Simulation summary

crystal  symmetry  theory  mean distance from Au to its 2 nearest neighbours [Å]  mean distance from Ag to its 2 nearest neighbours [Å]
K₃AgAu₂Cl₆  No. 12  DFT (PBEsol)  2.254  2.299